Calculated properties

| Formula | Theory | Remark | Distance to the nearest Rh atom (at its lowest site) [Å] | Height above the clean surface's outermost atom (at its lowest site) [Å] | Bader charge (at its lowest site) [e] | Magnitude of its Hirshfeld spin moment (at its lowest site) [μB] |
|---|---|---|---|---|---|---|
| a single Ag adatom on Rh(100) | r2SCAN+rVV10 | the program warned about an electronic state | 2.74 | 1.95 | 0.10 | 0.00 |